DFT results

LiUBr5 in #15 by r2SCAN+U -> magnetic moment 0.29 μB per atom
CuMg6CoO8 in #123 by r2SCAN+U -> magnetic moment 0.12 μB per atom
Ti3Pt2Ga3 in P-62m by r2SCAN -> magnetic moment 0.04 μB per atom
Cr2Te2BrCl in #25 by r2SCAN+rVV10 -> magnetic moment 1.03 μB per atom
ZrCo6Ga6 in #71 by r2SCAN -> magnetic moment 0.00 μB per atom
Ag3Cl8 in C2/m by r2SCAN+rVV10 -> magnetic moment 0.09 μB per atom
Eu2GaO3F in #129 by r2SCAN -> magnetic moment 2.00 μB per atom
CuCr2WO8 in Cmmm by r2SCAN+U -> magnetic moment 0.25 μB per atom
Rb3UNp3S8 in #166 by r2SCAN+rVV10 -> magnetic moment 0.93 μB per atom
Nb2Fe in #140 by r2SCAN -> magnetic moment 0.00 μB per atom
Ta4WS8 in #194 by r2SCAN -> magnetic moment 0.00 μB per atom
AmAt2·2H2O in #15 by r2SCAN -> magnetic moment 0.78 μB per atom
KCrF3 in #123 by r2SCAN+U -> magnetic moment 0.00 μB per atom
MnAsSe in #14 by r2SCAN -> magnetic moment 1.33 μB per atom
Ba2SrCu3O6 in #123 by r2SCAN -> magnetic moment 0.00 μB per atom
NaTi2Cl6 in #12 by r2SCAN+U -> magnetic moment 0.33 μB per atom
Sc5Te in #8 by r2SCAN -> magnetic moment 0.00 μB per atom
Sc4CoIr2Zn in #166 by r2SCAN -> magnetic moment 0.00 μB per atom
FrRa2Ni2F9 in #160 by r2SCAN+U -> magnetic moment 0.00 μB per atom
KCoNp2S4 in Cmcm by r2SCAN -> magnetic moment 0.00 μB per atom
NaLa2CoO6 in #14 by r2SCAN+U -> magnetic moment 0.00 μB per atom
Ba4YSn3O12 in #229 by r2SCAN -> magnetic moment 0.05 μB per atom
PdPaI6 in #12 by r2SCAN+rVV10 -> magnetic moment 0.00 μB per atom
GdPd2Ge in Pnma by r2SCAN -> magnetic moment 1.80 μB per atom